Crystal & Space group & System & Theory & Remark & Result \\
\hline
WC-type MoN & P-6m2 & Zn substituting for Mo, 3.7% Zn & DFT-PBEsol & - & density of states within about 0.4 eV of the Fermi level 0.517 states/eV per atom \\
Pu4BiSb3 & Pm-3m & - & hybrid DFT (HSE06) & - & density of states within about 0.4 eV of the Fermi level 0.475 states/eV per atom; spin polarisation near the Fermi level 81.07 %; largest spin moment on one atom 5.094 μB \\
Ba2In5Ga3 & C222 & Cd substituting for In (site 2 of 4), 1 in 15 & HSEsol & - & density of states within about 0.4 eV of the Fermi level 0.233 states/eV per atom \\
Hf2 N6 Nb3 Ta1 & P3m1 & neutral Nb vacancy (site 1 of 3), 48-atom cell & DFT (r2SCAN) & - & density of states within about 0.4 eV of the Fermi level 0.273 states/eV per atom \\
Ta2Mo & P-3m1 & - & r²SCAN+SOC & - & density of states within about 0.4 eV of the Fermi level 0.956 states/eV per atom \\
Ni3CuS8 & R-3 & - & DFT (r2SCAN) & - & density of states within about 0.4 eV of the Fermi level 0.603 states/eV per atom \\
Pt3 S4 Se4 Ta1 & P3m1 & Te dopant on a S site (site 4 of 4), 1 in 12 & r²SCAN+D3(BJ) & - & density of states within about 0.4 eV of the Fermi level 0.212 states/eV per atom \\
Hf9 In2 Ti1 & P4/mmm & Ta dopant on a Hf site (site 2 of 4), 1 in 18 & MS-PBEl & - & density of states within about 0.4 eV of the Fermi level 1.042 states/eV per atom \\
La2PdZn & P21/m & Mg substituting for Zn, 1 in 8 & HISS & - & density of states within about 0.4 eV of the Fermi level 0.702 states/eV per atom \\
Al1 Co1 Fe1 Ni1 & F-43m & neutral Al antisite on the Fe site, 32-atom cell & DFT-PBEsol & - & density of states within about 0.4 eV of the Fermi level 0.905 states/eV per atom; spin polarisation near the Fermi level -53.00 %; net spin moment of the cell 30.75 μB; largest spin moment on one atom 2.739 μB \\
Pt1 Si2 Zr1 & Cmcm & - & hybrid DFT (HSE06) & - & density of states within about 0.4 eV of the Fermi level 0.189 states/eV per atom \\
Co4 Nb1 Zr1 & F-43m & - & DFT-PBEsol & - & density of states within about 0.4 eV of the Fermi level 1.369 states/eV per atom; spin polarisation near the Fermi level -7.46 %; largest spin moment on one atom 0.263 μB \\
Hf1 In1 Pt4 & P2_1/m & Fe dopant on a Pt site (next to 3 Hf, 1 In and 8 Pt), 1 in 16 & DFT-PBEsol & - & density of states within about 0.4 eV of the Fermi level 0.415 states/eV per atom; spin polarisation near the Fermi level -29.84 %; net spin moment of the cell 2.94 μB; largest spin moment on one atom 2.666 μB \\
Al1 F5 Ta1 & C2/m & - & DFT (r2SCAN) & doubtful: the cells may differ in a second way, such as a distortion that only some of them made, so their differences needn't come from the stated change & density of states within about 0.4 eV of the Fermi level 0.745 states/eV per atom \\
C15 YbCo2 & - & - & DFT-PBEsol & doubtful & density of states within about 0.4 eV of the Fermi level 2.657 states/eV per atom \\
Ru1 Sn2 & I4/mcm & - & LDA+SOC & - & density of states within about 0.4 eV of the Fermi level 0.652 states/eV per atom \\
C3 Cu2 S3 & P-1 & - & DFT (LDA) & - & density of states within about 0.4 eV of the Fermi level 0.230 states/eV per atom \\
Ge2 Mg1 Ru2 & I4/mmm & - & DFT (r2SCAN) & - & density of states within about 0.4 eV of the Fermi level 0.341 states/eV per atom \\
Pd4 Sb4 Zr3 & P1 & - & r²SCAN+SOC & - & density of states within about 0.4 eV of the Fermi level 0.312 states/eV per atom \\
Co9 Se8 & I4/mmm & neutral Se vacancy (5-fold site), 34-atom cell & DFT-PBEsol & - & density of states within about 0.4 eV of the Fermi level 0.769 states/eV per atom; spin polarisation near the Fermi level -16.29 %; net spin moment of the cell 4.318 μB; largest spin moment on one atom 1.110 μB \\
Al1 O6 Sc1 V2 & R3 & neutral O vacancy (site 2 of 2), 40-atom cell & DFT-PBEsol & - & density of states within about 0.4 eV of the Fermi level 0.469 states/eV per atom; spin polarisation near the Fermi level 96.87 %; net spin moment of the cell 16 μB; largest spin moment on one atom 1.656 μB \\
Al2 In6 N5 P3 & P1 & - & DFT (LDA) & - & density of states within about 0.4 eV of the Fermi level 0.039 states/eV per atom \\
In1 Pd1 Sr1 & P31m & - & hybrid DFT (HSE06) & - & density of states within about 0.4 eV of the Fermi level 0.465 states/eV per atom \\
Hf3 Se4 Te4 Zr1 & P3m1 & As dopant on a Te site (site 2 of 4), 1 in 12 & optB88-vdW & - & density of states within about 0.4 eV of the Fermi level 0.251 states/eV per atom \\